First-principles data

ordered Cs0.625Rb0.375Cl (space group R-3m)
functional: r2SCAN+rVV10
nearest neighbours (Rb–Cl): 3.32 Å
nearest neighbours (Cs–Cl): 3.39 Å

lanthanum cobalt gold nitride (La5CoAu2N) (space group Cmc2_1)
functional: r2SCAN meta-GGA
nearest neighbours (La–N): 2.28 Å
nearest neighbours (La–Co): 2.41 Å
nearest neighbours (La–Au): 3.11 Å